First-principles data

We ran LAK on r2SCAN geometries on an O atom (bonded to 1 In, 2 Ga and 1 Zn at 1.91 to 2.28 Å) in amorphous 2:1:1 indium-gallium-zinc oxide (pristine, quenched model 2) (remark: such values missed their lab check; a learned potential made the glass; the sign means little, as η is near 1) and found that its nuclear quadrupole coupling constant C_Q of ¹⁷O is 1.51 MHz.
When yttrium incorporated on the gallium sublattice (Y_Ga) in β-Ga2O3 (Ga_oct site, q = 0) is calculated with hybrid DFT (HSE06), the Y–O distance to the 3 nearest O neighbors is 2.14 Å, the Y–O bond-stretching force constant (3 nearest O neighbours) is 8.8 eV/Å², the d(Y–O) for the 4th nearest O atom is 2.25 Å, the k_stretch(Y–O) for the 4th nearest O is 5.0 eV/Å², the 5th to 6th shortest Y–O interatomic distance is 2.28 Å and the Y–O stretching force constant for the 5th to 6th nearest O atoms is 3.9 eV/Å².
When an aluminum-on-hafnium antisite defect (Al_Hf) in HfAl (Cmcm) is calculated with r2SCAN + defect scattering theory (remark: not checked against measurements), the direction-averaged residual resistivity per atomic percent in the dilute limit is 29.7 μΩ cm per at.%, the specific residual resistivity along the a axis (dilute limit) is 14.4 μΩ cm per at.%, the specific residual resistivity along the b axis (dilute limit) is 40.8 μΩ cm per at.% and the Δρ_0,c per at.% in the dilute limit is 34.0 μΩ cm per at.%.
When the band of the Si-H stretch of SiH2 bonded to Cl and Ge (2 modes per cell) at the reacting site after the step SiH2Cl2(g) → SiH2Cl* + Cl* (at neighbouring atoms of two dimers in one row (bare Ge and bare Ge)) on Si (001) (2×1 phase, H-capped elsewhere) (computational cell 2.4 nm² in area) is calculated with r2SCAN+rVV10 (remark: the product may have lower forms), the mean harmonic wavenumber weighted by IR intensity is 2197 cm⁻¹, the Morse-estimated fundamental ν_01 is 2118 cm⁻¹ and the harmonic wavenumber with deuterium substituted for hydrogen is 1578 cm⁻¹.
We ran rev-vdW-DF2 on the elementary step Ru(C2H5)F4* + * → RuF4* + C2H5* on Ru(0001) (remark: this method missed its lab check; the saddle has no imaginary mode on a rigid slab; further bonds break past the saddle) and found that its activation barrier relative to the adsorbed reactant is 0.36 eV.
When TaI_ads + H_ads -> Ta_ads + HI_ads on Al3Ta(110) (Al-terminated) is calculated with optB88-vdW//rev-vdW-DF2 (remark: the same calculation in rev-vdW-DF2 missed its lab check; a lower minimum lies just before the saddle), the activation energy relative to the separately adsorbed reactants is 2.11 eV.
When the F⁻ + TaF3(NH2) dissociation channel of isolated TaF4(NH2)⁻ is calculated with ωB97M-V//ωB97X-D3(BJ) (remark: not checked against measurements), the 0 K dissociation energy is 3.69 eV.
We ran scalar-relativistic LDA on an isolated neutral N–Ar atom pair (lowest potential curve found, separated-atom asymptote set to zero) (remark: not checked against measurements) and found that its two-body interaction energy at 2.4 Å separation is 0.131 eV, its two-body interaction energy at 2.6 Å separation is 0.008 eV, its two-body interaction energy at 2.8 Å separation is -0.037 eV and its two-body interaction energy at 3 Å separation is -0.046 eV.
We ran rev-vdW-DF2 on WOCl3(ads) → WOCl2(ads) + Cl(ads) on the W(110) surface (remark: further bonds break past the saddle) and found that its W-Cl bond length in the transition state (breaking bond) is 2.77 Å, its abs(ν_imag) at the TS, rigid slab is 21 cm⁻¹, its Q_ads^TS (Bader, net) is -1.57 e and its ΔZPE‡ (forward) is -0.02 eV.
We ran scalar-relativistic MP2 on an isolated neutral Mo–Ba atom pair (lowest potential curve found, separated-atom asymptote set to zero) (remark: not checked against measurements; less sure, as one determinant describes the pair poorly) and found that its two-body interaction energy at 2 Å separation is 1.873 eV, its two-body interaction energy at 2.2 Å separation is 0.803 eV and its two-body interaction energy at 2.4 Å separation is 0.836 eV.
We ran ωB97M-V//ωB97X-D3(BJ) on the gas-phase dissociative ionization e⁻ + HfMe(NMe2) → HfMe + NMe2⁺ + 2 e⁻ (remark: not checked against measurements; the spin-orbit correction may lower a closed shell slightly too much; a ground state's spin is unsure; the ion is taken intact, though it has a lower isomer) and found that its minimum energy thermochemically required for the reaction at 0 K is 12.74 eV.
We ran PBEsol on r2SCAN geometries on the mean line of the regular O atoms 3 to 5.5 Å from the metal in the amorphous Al2O3 in a stack of amorphous Al2O3 between Ru(0001) electrodes (remark: one small model of the interface; the stack has a lower, rebuilt form) and found that its 1σ site-to-site variation in initial-state ΔBE(O 1s) is 0.38 eV.